Compound & Space group & Case & Functional & Defect formation enthalpy ΔH$_f$ [eV] \\
\hline
Ga7 S10 & No. 155 & neutral S vacancy, lattice site 9e, (x, y, z) = (0.18, 0, 0.5), at the S-rich chemical potential & r2SCAN meta-GGA & 1.70 \\
corundum-type Mg$_4$Nb$_2$O$_9$ & - & neutral Nb vacancy, Nb-rich chemical potentials & r2SCAN meta-GGA & 15.32 \\
strontium orthoborate (Sr$_3$(BO$_3$)$_2$) & No. 167 & neutral Sr vacancy, Sr-rich chemical potentials & r2SCAN meta-GGA & 9.55 \\
brownmillerite-type Ca$_2$MnGaO$_5$ & No. 46 & neutral Ga vacancy, Ga-rich chemical potentials & r²SCAN+U & 5.14 \\
shandite-type Co$_3$Sn$_2$S$_2$ & - & neutral Co vacancy, Co-rich chemical potentials & r2SCAN meta-GGA & 0.67 \\
zinc-blende beryllium selenide & No. 216 & neutral Se vacancy, Se-rich chemical potentials & r2SCAN meta-GGA & 5.24 \\
MnB4 & Pnnm & neutral B vacancy, site 4g at 0.23 0.68 0, B-rich & r2SCAN meta-GGA & 1.36 \\
Cu3 Nb2 O8 & No. 2 & neutral O vacancy, 2i site at (0.36, 0.74, 0.37), O-rich conditions & r2SCAN meta-GGA & 2.75 \\